Computed values

tetragonal Zr4CoGa in #124
functional: PBEsol
DOS near EF (about ±0.4 eV): 1.256 states/eV per atom

Ag9Ga2Sn in P4/mmm
functional: HSE06
remark: doubtful
DOS near EF (about ±0.4 eV): 0.272 states/eV per atom

tetragonal Mn2CoGe in #123, neutral Co-site vacancy, periodic cell with 32 atoms
functional: r2SCAN
DOS near EF (about ±0.4 eV): 0.604 states/eV per atom
spin polarization near the Fermi level: -30.72 %
cell spin magnetic moment: 55.58 μ_B
largest atomic spin magnetic moment: 3.007 μ_B

hexagonal Sc2NbB6 in #191, neutral Sc-site vacancy, periodic cell with 27 atoms
functional: LDA
DOS near EF (about ±0.4 eV): 0.212 states/eV per atom

cubic PdAl in #198, substitutional Mg impurity at the Al site, 1/16 substitution
functional: PBEsol
DOS near EF (about ±0.4 eV): 0.302 states/eV per atom

hexagonal Ca2La3Sn3 in #193
functional: HISS
remark: doubtful: the average over energy may be far from the value at the Fermi level itself, and can even change the other way
DOS near EF (about ±0.4 eV): 0.387 states/eV per atom

monoclinic WTi2SiC4 in #6, neutral Si self-interstitial, periodic cell with 32 atoms
functional: HSE06
DOS near EF (about ±0.4 eV): 0.241 states/eV per atom

tetragonal La2AuGe in #123, neutral La antisite on the Au site, periodic cell with 32 atoms
functional: BLYP
DOS near EF (about ±0.4 eV): 0.951 states/eV per atom

orthorhombic La2PtAuZn4 in #38, substitutional Cu impurity at the Pt site, 1/4 substitution
functional: WC
DOS near EF (about ±0.4 eV): 0.574 states/eV per atom

orthorhombic FeNi5 in #38, substitutional Pt impurity at the Fe site, 1/6 substitution
functional: r2SCAN
DOS near EF (about ±0.4 eV): 1.046 states/eV per atom
spin polarization near the Fermi level: -71.59 %
cell spin magnetic moment: 36.19 μ_B
largest atomic spin magnetic moment: 3.096 μ_B

orthorhombic Y4BiS3 in #65
functional: optB88-vdW
DOS near EF (about ±0.4 eV): 0.400 states/eV per atom

hexagonal Ca2Cu3Ge in #194, substitutional Sn impurity at the Ge site, 1/6 substitution
functional: r²SCAN+D3(BJ)-ATM
DOS near EF (about ±0.4 eV): 0.394 states/eV per atom

Fe2Al3Si in Fd-3m, Sn substituting for Fe, 1 in 8
functional: PBEsol
DOS near EF (about ±0.4 eV): 0.512 states/eV per atom

tetragonal HfMoN in #129
functional: BEEF-vdW
DOS near EF (about ±0.4 eV): 0.409 states/eV per atom

Mn5Si3-type pentatitanium trisilicide, substitutional Pt impurity at the Si site, 1/12 substitution
functional: PBEsol
DOS near EF (about ±0.4 eV): 0.777 states/eV per atom

cubic YPdAuIn in #216, neutral Pd-site vacancy, periodic cell with 32 atoms
functional: PBEsol
DOS near EF (about ±0.4 eV): 0.503 states/eV per atom